{"compound": "ordered NiGe0.5Si0.5", "space_group": "P21/m", "method": "PET-OMat-S (machine-learned potential)", "remark": "without LO-TO splitting", "top zone-centre optical mode [cm^-1]": 374}
{"compound": "Cu2RhZr3", "space_group": "Cmmm", "method": "PET-OMAD-S (machine-learned potential)", "remark": "without LO-TO splitting", "top zone-centre optical mode [cm^-1]": 198}
{"compound": "ordered Mg0.6Zn0.4O", "space_group": "C2/m", "method": "LDA", "remark": "without LO-TO splitting", "top zone-centre optical mode [cm^-1]": 569}
{"compound": "InGa2P2As", "space_group": "Cm", "method": "SevenNet-l3i5 (machine-learned potential)", "remark": "without LO-TO splitting", "top zone-centre optical mode [cm^-1]": 330}